{"compound": "zinc blende Al0.67Sc0.33N with Mg on 6.25% of the cation sites and compensating vacancies on 2.08% of the N sites", "system": "stress-free, one quasi-random Al29Sc16Mg3N47 cell", "method": "r²SCAN+rVV10", "effective number of nearest neighbors of Al": 3.9, "average bond length of Al [Å]": 1.904, "effective number of nearest neighbors of Sc": 4.0, "average bond length of Sc [Å]": 2.075, "effective number of nearest neighbors of Mg": 3.6, "average bond length of Mg [Å]": 2.051}
{"compound": "gaseous V(NH2)", "system": "name: amidovanadium", "method": "ωB97X-D3(BJ)", "distance between the vanadium and nitrogen atoms [Å]": 1.879}
{"compound": "Ru(0001), with a full layer of H in fcc hollows", "system": "surface Ru atom (bonded to 2 H and 9 Ru, and to C of the adsorbate; 0.1 Å above the adsorbate-free surface's top heavy atom; one of 2 alike) beside reacted CF (turned into CHF (with H from the slab, on Ru)), coverage 0.99 per nm²", "method": "RPBE ΔSCF on r²SCAN+rVV10 geometries", "remark": "its lab check passed, but had no case like this; other products may be lower", "EB(Ru 3d5/2) (EF = 0, calibrated to one experimental line) [eV]": 279.88, "Ru 3d5/2 relative binding energy (substrate line set to zero) [eV]": -0.11}
{"compound": "fluorinated α-Al2O3(0001) with 15.3×10¹⁴ F/cm²", "system": "top Al atom (originally bonded to 3 O and 3 F) carrying 1 OiPr (the surface has 1 F fewer), 1.37 nm^2 surface supercell", "method": "r²SCAN+rVV10", "Bader charge on Al [e]": 2.61, "overall QTAIM (Bader) charge of the ligands [e]": -0.81, "Al atom outward displacement [Å]": 0.05, "minimum bond length of the Al atom to the surface [Å]": 1.77, "residual coordination number of the Al atom to the surface": 5}
{"compound": "Mo(C5H5)(CO)3H(cr)", "system": "P21/c molecular crystal with 4 formula units in the primitive unit cell", "method": "rev-vdW-DF2", "remark": "this method missed its lab check on differences between like compounds; probably too high, as the crystal has no thermal expansion or disorder", "molar entropy of sublimation at T = 298 K and p = 1 bar [J/(mol K)]": 199}
{"compound": "gas-phase dissociative ionization e⁻ + BCl(OMe) → B(OMe) + Cl⁺ + 2 e⁻", "method": "r²SCAN-D4//ωB97X-D3(BJ)", "remark": "not checked against measurements", "thermodynamic threshold (T = 0 K) [eV]": 16.56}
{"compound": "non-crystalline SiO2 with 4.1 surface OH groups per square nanometer", "system": "reaction [C5H13O2Si]* + Ru(chd)(CO)3 → [C5H13O2Si]Ru(chd)(CO)2* + CO (Ru(chd)(CO)3 = tricarbonyl(1,3-cyclohexadiene)ruthenium) at a full inhibitor layer of trimethoxy(propyl)silane (bound by Si(nPr)(OMe)3 + H* → SiC5H13O2* + CH4O; 2.8 per nm²), less one molecule per cell,, lateral cell area 1.45 nm², under 10 Pa of gas", "method": "transition-state theory on HSE06-D3(BJ)//r²SCAN+rVV10", "remark": "not checked against measurements; an unconfirmed saddle; one patch of a glass that a learned potential made; the separated products may be too high; the slab has a lower form; with estimated vibrations", "log10(net TOF / s⁻¹) at 150 °C, without competing reactions": -16.2, "log10(net TOF / s⁻¹) at 250 °C, without competing reactions": -13.5, "log10(net TOF / s⁻¹) at 350 °C, without competing reactions": -11.5}
{"compound": "O⁻ production by DEA to gas-phase NiOCl with NiCl as the neutral fragment", "method": "PBE0-D3(BJ)//ωB97X-D3(BJ)", "remark": "not checked against measurements", "thermodynamic threshold (T = 0 K) [eV]": 2.14}
{"compound": "amorphous organosilica (SiCOH) with a quarter of its siloxane linkages replaced by Si-CH2-Si (represented by Si32C16O48H32)", "system": "one H2 molecule, site: one cell's bottleneck, ring: 9 Si, 3 C, 6 O, center to nearest atom of undisturbed glass: 1.06 Å, shortest contact: H–H 1.94 Å", "method": "r²SCAN+rVV10", "remark": "the glass is a bond-switching model", "hop length d over the migration barrier [Å]": 7.1, "maximum net displacement of a glass atom in the jump over the barrier [Å]": 0.1, "Em of that single hop from its higher-energy site (coarser settings) [eV]": 0.56, "single-hop migration barrier from the deeper site (coarser settings) [eV]": 0.58}
{"compound": "reaction AlH2(acac)* → AlH(acac)* + H* on Al-terminated θ-CuAl2(001)", "system": "acac: acetylacetonate", "method": "RPBE//rev-vdW-DF2", "transition-state energy referenced to the vapor-phase reactant [eV]": -0.02}
{"compound": "bare TiN(100)", "system": "reaction SiMe2(tBu)(NMe2) → C8H20NSi* + H* (by C-H scission, on the surface's metal atoms; SiMe2(tBu)(NMe2) = (tert-butyl)(dimethylamino)dimethylsilane), 1.16 nm² cell", "method": "optB88-vdW//r²SCAN+rVV10", "remark": "r2SCAN+rVV10 missed its lab check on barriers", "ΔE‡ (from the adsorbed state) [eV]": 1.83, "ΔE‡ relative to the separated reactants [eV]": 0.77}
{"compound": "formation of F* and H* from HF* on a γ-TiAl(110) slab terminated by its Al layer", "method": "r²SCAN+rVV10//rev-vdW-DF2", "remark": "not checked against measurements; the slab's lower magnetic state isn't used", "reaction energy relative to isolated adsorbed species, without coadsorbate interactions [eV]": -1.86}
{"compound": "In-Ga-Zn oxide (amorphous, 1:1:2 metal atomic ratio)", "system": "O atom (bonded to 4 Zn at 1.94 to 2.06 Å), non-defective cell, melt-quench realization 5", "method": "r²SCAN with semicore states", "remark": "such values missed their lab check; a learned potential made the glass", "¹⁷O QCC (C_Q) [MHz]": 2.86}
{"compound": "cyclohexa-1,3-diene on the Ir(211) surface", "system": "1.09 nm² cell, chd: 1,3-cyclohexadiene", "method": "rev-vdW-DF2", "remark": "not checked against measurements", "mean adsorption energy (per adsorbate, negative for favorable adsorption) at a surface density of 0.9 nm⁻² [eV]": -3.42, "mean adsorption energy (per adsorbate, negative for favorable adsorption) at a surface density of 1.8 nm⁻² [eV]": -3.34, "mean adsorption energy (per adsorbate, negative for favorable adsorption) at a surface density of 2.7 nm⁻² [eV]": -2.82}
{"compound": "atomic O adsorbed on bare β-Mo2N(001)", "system": "coverage 0.69 per nm²", "method": "vdW-DF2", "remark": "the same calculation in r2SCAN+rVV10 missed its lab check; the surface is metastable, as it has a lower form", "adsorption energy, defined as E(adsorbate/surface) − E(surface) − E(free adsorbate) [eV]": -5.92, "Ead referenced to 0.5 O2 [eV]": -3.22}
{"compound": "the gas-phase reaction Ti(OMe)4(PMe3) → Ti(OMe)4 + PMe3", "method": "ωB97M(2)//PBE0-D3(BJ)", "remark": "not checked against measurements", "BDE at 298 K [kJ mol⁻¹]": 37.7}